First-principles data

| Formula | System | Theory | Remark | Result |
|---|---|---|---|---|
| clean Si(111)-(2×2) adatom surface | band of the Si-C stretch of CH3 bonded to Si (mixed with the wag of SiH2 bonded to C and Si; one mode per cell) at the reacting site after the step SiH3CH3(g) → SiH2CH3* + H* (at an adatom and the nearest rest atom (bare Si and bare Si)), cell area 1.5 nm² | r²SCAN+rVV10 | not checked against measurements; the product may have lower forms | surface-normal component of the infrared intensity per cell 9.8 km/mol |
| a-InGaZnO4 terminated by OH at an areal density of 6.9 nm⁻² | band of the antisymmetric deformation of CH3 bonded to C (4 modes per cell) at the reacting site before the step O-AlMe(OiPr)* + H2O → O-Al(OH)(OiPr)* + CH4 (earlier: AlMe2(OiPr) monomer binds at O-H and loses Me as CH4), cell area 1.2 nm² | r²SCAN+rVV10 | not checked against measurements; one small patch, and a learned potential made the glass | surface-normal component of the infrared intensity per cell 6.0 km/mol |
| hydroxylated α-Al2O3(0001) (15.3 bridging OH/nm²) | band of the Mo-Cl stretch of Cl bonded to Mo (3 modes per cell) at the reacting site after the step O-H* + MoCl5 → O-MoCl4* + HCl, cell area 1.4 nm² | rev-vdW-DF2 | not checked against measurements; the product may have lower forms; less sure, as it couples to atoms that were held | surface-normal component of the infrared intensity per cell 27 km/mol |
| α-cristobalite SiO2(101) with a single-silanol density of 4.9 nm⁻² | band of the bend of OH bonded to Hf and Si (one mode per cell) at the reacting site after the step O-H* + Hf(OEt)4 → O-Hf(OEt)3* + EtOH, cell area 1.6 nm² | GGA-PBEsol | not checked against measurements; the product may have lower forms; rough, from few k-points | infrared band strength per cell, summed over the two in-plane axes 290 km/mol |
| bare (111)-oriented Cu | band of the antisymmetric C-H stretch of CH3 bonded to C (mixed with the antisymmetric C-H stretch of CH2 bonded to C and S; the lower in wavenumber of 2 such; one mode per cell) at the reacting site after the step EtSH → SEt* + H* (EtSH dissociates at a bond to H), cell area 0.9 nm² | r²SCAN+rVV10 | not checked against measurements; the product may have lower forms | surface-normal component of the infrared intensity per cell 4.8 km/mol |
| NH2/NH-terminated β-Si3N4(0001) (6.0 NH2 nm⁻², 6.0 NH nm⁻²) | band of the rock of CH3 bonded to Si (mixed with the bend of NH bonded to two Si; the 3rd highest in wavenumber of 3 such; one mode per cell) at the reacting site after the step N-H* + SiMe3Cl → N-SiMe3* + HCl, cell area 1.5 nm² | GGA-PBEsol | not checked against measurements; the product may have lower forms; less sure, as it couples to atoms that were held | surface-normal component of the infrared intensity per cell 0.4 km/mol |
| saturated AlN(10-10) with one Al–NH2 bond per topmost Al and one N–H bond per topmost N | band of the Al-N stretch of NH2 bonded to Al and Mo (mixed with the wag of NH2 bonded to Al; 2 modes per cell) at the reacting site after the step N-H* + MoO2Cl2 → N-MoO2Cl* + HCl, cell area 0.9 nm² | r²SCAN+rVV10 | not checked against measurements; the product may have lower forms; less sure, as it couples to atoms that were held | surface-normal component of the infrared intensity per cell 15 km/mol |
| bare Al(111) | band of the Mo-F stretch of F bonded to Mo (mixed with the Al-F stretch of F bonded to Al and Mo; one mode per cell) at the reacting site after the step MoF6 → MoF5* + F*, 1.1 nm² cell | GGA-PBEsol | not checked against measurements; the product may have lower forms | surface-normal component of the infrared intensity per cell 140 km/mol |
| bare GaN(10-10) | band of the antisymmetric C-H stretch of CH3 bonded to Si (the 2nd highest in wavenumber of 3 such; 2 modes per cell) at the reacting site after the step SiMe3(NMe2) → SiMe3* + NMe2*, 1.0 nm² cell | rev-vdW-DF2 | not checked against measurements; the product may have lower forms | surface-normal component of the infrared intensity per cell 1.2 km/mol |
| clean InAs(110) slab | band of the antisymmetric Hf-Cl stretch of Cl bonded to Hf (one mode per cell) at the reacting site after the step HfCl4 → HfCl3* + Cl*, cell area 1.6 nm² | r²SCAN+rVV10 | not checked against measurements; noisy force constants; the product may have lower forms | surface-normal component of the infrared intensity per cell 0.0 km/mol |
| hydroxylated m-HfO2(001) surface at a bridging OH coverage of 7.6 nm⁻² | band of the O-H stretch of hydrogen-bonded OH bonded to two Hf (the higher in wavenumber of 2 such; one mode per cell) at the reacting site after the step O-H* + MoO2Cl2 → O-MoO2Cl* + HCl, cell area 1.1 nm² | r²SCAN+rVV10 | not checked against measurements; the product may have lower forms | surface-normal component of the infrared intensity per cell 2.4 km/mol |
| bare (110)-oriented W | band of the antisymmetric C-H stretch of CH3 bonded to N (mixed with the C-H stretch of CH3 bonded to Si and W; 2 modes per cell) at the reacting site after the step SiMe3(NMe2) → SiMe3* + NMe2*, cell area 1.1 nm² | r²SCAN+rVV10 | not checked against measurements; the product may have lower forms | surface-normal component of the infrared intensity per cell 3.7 km/mol |
| hydroxyl-terminated bixbyite In2O3(111) with 3.4 bridging OH groups per square nanometer | band of the bend of OH bonded to three In (the lower in wavenumber of 2 such; one mode per cell) at the reacting site before the step O-H* + MoO2Cl2 → O-MoO2Cl* + HCl, cell area 1.8 nm² | GGA-PBEsol | not checked against measurements | surface-normal component of the infrared intensity per cell 0.9 km/mol |
| bare (0001)-oriented Ru | band of the C-H stretch of CH bonded to two C and Ru (the higher in wavenumber of 2 such; 5 modes per cell) at the reacting site after the step RuCp2 → Ru(C5H5)* + C5H5*, cell area 1.0 nm² | r²SCAN+rVV10 | not checked against measurements; the product may have lower forms | surface-normal component of the infrared intensity per cell 2.0 km/mol |
| hydroxylated m-ZrO2(-111) surface at a bridging OH coverage of 4.5 nm⁻² | band of the Hf-Cl stretch of Cl bonded to Hf (mixed with the Hf-O stretch of O bonded to Hf and three Zr; one mode per cell) at the reacting site after the step O-H* + O-HfCl3* → (O)2HfCl2* + HCl (earlier: HfCl4 binds at O-H and loses Cl as HCl), cell area 1.3 nm² | GGA-PBEsol | not checked against measurements; the product may have lower forms; less sure, as it couples to atoms that were held | surface-normal component of the infrared intensity per cell 51 km/mol |
| H/Si0.25Ge0.75(001)-(2×1) (covered except at the reacting site) | band of the wag of BH2 bonded to two Si (one mode per cell) at the reacting site after the step B2H6(g) → BH3* + BH3(g) (at the two atoms of one dimer (bare Si and bare Si)), cell area 2.5 nm² | rev-vdW-DF2 | not checked against measurements; the product may have lower forms | surface-normal component of the infrared intensity per cell 2.0 km/mol |
| otherwise hydrogen-terminated Ge(110) surface | band of the bend of GeH bonded to three Ge (4 modes per cell) at the reacting site before the step GeH3* → GeH* + H2(g) (at two bonded surface atoms (Ge-GeH3 and Ge-H)), cell area 1.4 nm² | r²SCAN+rVV10 | not checked against measurements | surface-normal component of the infrared intensity per cell 2.5 km/mol |
| bare (110)-oriented Mo | band of the symmetric Mo-O stretch of O bonded to C and two Mo (mixed with the skeletal bend at O bonded to C and two Mo; one mode per cell) at the reacting site after the step OMe* → H2C=O* + H* (earlier: OMe is adsorbed alone), cell area 1.1 nm² | GGA-PBEsol | not checked against measurements; the product may have lower forms | surface-normal component of the infrared intensity per cell 3.8 km/mol |